First-principles data

crystal, symmetry, case, functional, remark, result
orthorhombic Pd3 Sb1 Sr1, Imma, -, r2SCAN meta-GGA, -, absorptive part of the interband relative permittivity at 3 eV 10; absorptive part of the interband relative permittivity at 5 eV 4.4
cubic Ga1 Pd1 Zr6, Pm-3, -, r2SCAN meta-GGA, -, number of electrons in occupied 4p states per Ga atom 2.5; barycentre of the filled part of the Ga 4p band referenced to the Fermi energy -2.19 eV
La5Se6, C2/m, -, r2SCAN+rVV10, -, absorptive part of the interband relative permittivity at 0.5 eV 7.2; absorptive part of the interband relative permittivity at 0.75 eV 13; absorptive part of the interband relative permittivity at 1 eV 4.1; absorptive part of the interband relative permittivity at 1.25 eV 1.9; absorptive part of the interband relative permittivity at 1.5 eV 1.3; absorptive part of the interband relative permittivity at 2 eV 1.7
orthorhombic Ag1 S2 Se1 Sr1 Y1, Cmcm, -, r2SCAN meta-GGA, -, average partial charge on silver by Bader partitioning 0.14 e; average partial charge on strontium by Bader partitioning 1.56 e; average partial charge on yttrium by Bader partitioning 2.01 e; average partial charge on selenium by Bader partitioning -1.15 e; average partial charge on sulfur by Bader partitioning -1.28 e
tetragonal Ag1 Sc1 Zr2, P4mm, -, r2SCAN meta-GGA, -, total magnetic moment per atom 0.00 μB per atom
orthorhombic N2 Nb1 Zr1, Pbcm, -, HSE06 hybrid DFT, -, computed band gap Eg 0.00 eV
tetragonal Ga1 Rh4 Si1 Zn2, P4/mmm, -, r2SCAN meta-GGA, -, absorptive part of the interband relative permittivity at 3 eV 12; absorptive part of the interband relative permittivity at 5 eV 4.4
orthorhombic Ag5 Ca6 Ga1, Cmmm, -, r2SCAN meta-GGA, -, lightness (L*) 81; CIE a* 1; CIELAB yellow-blue coordinate b* 15; chroma (C*ab) 15
RaFe2(PO4)2, P-1, -, r2SCAN+U, -, energy offset ΔE to the next same-spin valence band 0.79 eV
hexagonal Ni2 Sn3, P6_3/mmc, -, r2SCAN meta-GGA, -, reflectance trough wavelength 390 nm; dip reflectivity R_dip 50 %
orthorhombic Cs1 Gd1 Ni1 O3, Cmcm, -, r2SCAN+U shifted to the HSE06 gap, -, threshold energy for direct absorption of 1 per micrometer 3.62 eV; computed absorption onset relative to the band gap 0.15 eV; threshold energy for direct absorption of 10 per micrometer 5.04 eV; direct absorption coefficient at 589 nm 0.00 per μm; η_max of an ideal 0.5 μm thick solar cell (direct transitions only) 0.8 %
orthorhombic As1 La4 Te3, Cmmm, -, r2SCAN+rVV10, -, "optical dielectric constant (real part, 633 nm) 3.4; imaginary part of the dielectric function at 633 nm 2.4"
LaCe5N6, C2/m, -, r2SCAN meta-GGA, "metallic, and in good metals electrons carry most of the heat", Pugh ratio (K/G) 1.58; vl 5.42 km s⁻¹; shear-wave speed cs 3.18 km s⁻¹; Debye-averaged speed of sound 3.52 km s⁻¹; Debye temperature (ΘD) 410 K; κ_min 1.0 W/(m·K)
BaPt2Al3, Cmcm, -, r2SCAN meta-GGA, -, ħω_p 3.09 eV; root-mean-square Fermi velocity 4.56 ×10⁵ m/s; ρλ 26.0 ×10⁻¹⁶ Ω m²; lowest free-carrier plasma energy 2.44 eV; highest plasma frequency ωp in any direction 3.58 eV; ρ0λ along the best axis 18.1 ×10⁻¹⁶ Ω m²
monoclinic Ag3 Al1 Te3, P2_1/c, -, r2SCAN+rVV10, -, atomic volume 28.7 Å³/atom
phase II sodium sulphate, -, -, r2SCAN + SOC, -, SOC-corrected r2SCAN band gap 6.05 eV
orthorhombic Cd4 O1 S3, Pmn2_1, -, r2SCAN meta-GGA, -, C44 15.0 GPa; C55 15.3 GPa; C66 15.1 GPa
orthorhombic Au1 In2 Pt2, Immm, -, r2SCAN meta-GGA, -, "abs. cross section per particle volume (small sphere in water, 400–700 nm) 19 μm²/μm³; abs. cross section per particle volume (small sphere in water, 700–1350 nm) 5.7 μm²/μm³"
SrCaAg2P2, P-3m1, -, r2SCAN meta-GGA, -, average atomic basin volume of strontium from Bader analysis 18.8 Å^3; average atomic basin volume of calcium from Bader analysis 13.7 Å^3; average atomic basin volume of silver from Bader analysis 22.3 Å^3; average atomic basin volume of phosphorus from Bader analysis 27.6 Å^3
triclinic Cu1 O8 Sc1 W2, P-1, -, r2SCAN meta-GGA, -, enthalpy of formation -2.40 eV atom⁻¹
cubic Cr1 Ge1 Mn2, F-43m, -, r2SCAN meta-GGA, -, enthalpy of formation -0.05 eV atom⁻¹
orthorhombic Ir1 Ru1 V6, Amm2, 99Ru Mössbauer spectroscopy, r2SCAN meta-GGA, -, Ru isomer shift relative to Ru metal 0.20 mm/s; quadrupolar coupling constant at the Ru nucleus -0.33 mm/s; EFG tensor eigenvalue Vzz for Ru -4.26 ×10²¹ V/m²; electric field gradient asymmetry η at the ruthenium nucleus 0.12
hexagonal Ce3 Cu1 S7 Si1, P6_3, -, r2SCAN meta-GGA, -, number of electrons in occupied 3p states per S atom 4.7; centre of gravity of the occupied S 3p states with respect to the top of the valence band -3.46 eV
hexagonal Rh1 Sn1, P6/mmm, -, r2SCAN meta-GGA, -, "abs. cross section per particle volume (small sphere in water, 400–700 nm) 19 μm²/μm³; abs. cross section per particle volume (small sphere in water, 700–1350 nm) 2.2 μm²/μm³"